Simulation summary

Within harmonic transition-state theory on optB88-vdW//rev-vdW-DF2, the cleavage of CH$_{3}$CCHNCH$_{3}$* into CH$_{3}$NCHCCH$_{2}$* and H* on the Al/Cu-terminated (101) surface of θ-phase CuAl$_{2}$ (remark: the same calculation in rev-vdW-DF2 missed its lab check on barriers; the surface itself rearranges) is found to have a log10 of the forward rate constant in s⁻¹ at 200 °C of 0.9, a log10 of the forward rate constant in s⁻¹ at 300 °C of 3.1 and a log10 of the forward rate constant in s⁻¹ at 400 °C of 4.6.

Within harmonic transition-state theory on rev-vdW-DF2, the bond scission of adsorbed BH$_{3}$ that gives BH$_{2}$* and H* on rhodium (100) (remark: this method missed its lab check on barriers) is found to have a log10 of the forward rate constant in s⁻¹ at 200 °C of 13.0, a log10 of the forward rate constant in s⁻¹ at 300 °C of 13.1, a log10 of the forward rate constant in s⁻¹ at 400 °C of 13.1, a log₁₀(k_−1/s⁻¹), reverse step, per site with θ = 1 for each reacting adsorbate, T = 300 °C of 8.4 and a base-10 logarithm of the reactive sticking coefficient at 300 °C of 0.0.